Computed values

compound & symmetry & system & functional & remark & work function [eV] \\
\hline
monoclinic La$_2$PtGa(010) surface & P2$_1$/m & 8.6 Å thin film & hybrid DFT (HSE06) & - & 3.09 \\
hexagonal BaCu$_2$Si(10-10) surface & P6$_3$/mmc & 3.6 Å thin film & hybrid DFT (HSE06) & - & 2.88 \\
orthorhombic MnFeGe(010) surface & Pmmn & 5.7 Å thin film & hybrid DFT (HSE06) & - & 4.39 \\
Hf$_3$Pd$_2$NiGaAl$_2$ & - & thin film exposing the (010) face, ~12 Å slab cut parallel to {10-10} of the hexagonal parent structure, with Au occupying the outermost Pd sites & HSE12 & - & 4.31 \\
Pd$_2$AuBi & - & thin film exposing the (110) face, ca. 9 Å thick, outermost gold exchanged for copper & hybrid DFT (HSE06) & - & 4.54 \\
Mg$_2$HfZn$_3$ & - & thin film exposing the (101) face, thickness ≈ 12 Å, indexed as {310} in the underlying cubic cell, In substituted for the outermost Mg & DFT-PBEsol & - & 4.37 \\
Mg2LaSnGe & I4mm & (100) surface, 13.2 Å film & DFT (LDA) & - & 3.86 \\
tetragonal NiAg$_2$Cu$_4$(100) surface & I4mm & 5.5 Å thin film & hybrid DFT (HSE06) & doubtful: the cells may differ in a second way, such as a distortion that only some of them made, so their differences needn't come from the stated change & 4.30 \\